DFT results

| Compound | Space group | Theory | Result |
|---|---|---|---|
| PoPt2Se3 | No. 12 | r²SCAN+rVV10 | Bader volume averaged over Pt sites 18.8 Å^3; Bader volume averaged over Po sites 30.2 Å^3; Bader volume averaged over Se sites 27.0 Å^3 |
| Y2CoCdC | P4/mmm | DFT-r2SCAN | Bader volume averaged over Y sites 16.0 Å^3; Bader volume averaged over Co sites 17.9 Å^3; Bader volume averaged over Cd sites 30.6 Å^3; Bader volume averaged over C sites 14.5 Å^3 |
| Cu3InY4 | No. 25 | DFT-r2SCAN | Bader volume averaged over Y sites 18.3 Å^3; Bader volume averaged over Cu sites 26.2 Å^3; Bader volume averaged over In sites 33.5 Å^3 |
| Br3Cl3ORb8 | No. 166 | r²SCAN+rVV10 | Bader volume averaged over Rb sites 29.1 Å^3; Bader volume averaged over O sites 22.1 Å^3; Bader volume averaged over Br sites 47.3 Å^3; Bader volume averaged over Cl sites 39.9 Å^3 |
| Ag2F4Zn | No. 55 | DFT-r2SCAN | Bader volume averaged over Ag sites 17.8 Å^3; Bader volume averaged over Zn sites 8.5 Å^3; Bader volume averaged over F sites 12.0 Å^3 |
| Li2CdI4 | I-4 | r²SCAN+rVV10 | Bader volume averaged over Li sites 4.1 Å^3; Bader volume averaged over Cd sites 23.0 Å^3; Bader volume averaged over I sites 54.4 Å^3 |
| AlPd6Zn | No. 65 | DFT-r2SCAN | Bader volume averaged over Pd sites 16.6 Å^3; Bader volume averaged over Zn sites 10.9 Å^3; Bader volume averaged over Al sites 6.3 Å^3 |
| Ag5ICl8 | I-4m2 | r²SCAN+rVV10 | Bader volume averaged over Ag sites 21.4 Å^3; Bader volume averaged over I sites 27.4 Å^3; Bader volume averaged over Cl sites 27.8 Å^3 |
| Ga4IrPt3Y2 | No. 115 | DFT-r2SCAN | Bader volume averaged over Y sites 15.4 Å^3; Bader volume averaged over Ir sites 22.0 Å^3; Bader volume averaged over Pt sites 24.8 Å^3; Bader volume averaged over Ga sites 13.6 Å^3 |
| C12H19BiN2O4S | No. 7 | r²SCAN+rVV10 | Bader volume averaged over N sites 9.0 Å^3; Bader volume averaged over H sites 6.7 Å^3; Bader volume averaged over Bi sites 23.5 Å^3; Bader volume averaged over C sites 9.9 Å^3; Bader volume averaged over O sites 16.9 Å^3; Bader volume averaged over S sites 3.6 Å^3 |
| AlBBa2Pd6 | No. 166 | DFT-r2SCAN | Bader volume averaged over Ba sites 24.3 Å^3; Bader volume averaged over Pd sites 21.6 Å^3; Bader volume averaged over Al sites 10.2 Å^3; Bader volume averaged over B sites 7.6 Å^3 |
| Cu4Pd3Ti2 | No. 12 | DFT-r2SCAN | Bader volume averaged over Ti sites 9.5 Å^3; Bader volume averaged over Pd sites 17.1 Å^3; Bader volume averaged over Cu sites 12.8 Å^3 |